Q: What does DFT-r2SCAN give for Zr at the Cu(111)/Ta2N(0001) coincidence interface (trigonal Ta2N, Ta-terminated) (preferred site, area per solute 0.72 nm², surface cell ratio 13:9, relative rotation 13.9°, residual Ta2N strain -1.2% / -1.2%) (remark: an idealized interface, with no sites tried inside the Ta2N)?
A: The shortest Zr-Cu distance from the solute is 2.62 Å, the Bader charge of the Zr solute is 1.52 e, the Hirshfeld magnetic moment of the Zr solute is 0.00 μB and the Voronoi volume of the Zr solute is 13.2 Å³.

Q: What does DFT-r2SCAN give for Zr segregant at the Ti-terminated Cu(111)/TiN(111) coincidence interface (preferred site, area per solute 0.66 nm², surface cell ratio 4:3, relative rotation 30°, residual TiN strain -2.4% / -2.4%) (remark: an idealized interface, with no sites tried inside the TiN)?
A: The shortest Zr-Cu distance from the solute is 2.58 Å, the shortest Zr-Ti distance from the solute is 2.61 Å, the Bader charge of the Zr solute is 1.19 e, the Hirshfeld magnetic moment of the Zr solute is 0.00 μB and the Voronoi volume of the Zr solute is 14.0 Å³.